[r²SCAN+rVV10] Ta(110) with 0.8 Cl per nm² on its terrace, etch step *TaCl + *Cl → TaCl2(g) (the Ta is an adatom, and takes Cl from the terrace), 1.23 nm² cell (remark: the open-shell product is less sure): ZPE correction to ΔEr to the separated products = -0.04 eV
[DFT-r2SCAN] diffusion of O through the fcc Au lattice (remark: this method missed its lab check): energy barrier for interstitial O migration = 0.57 eV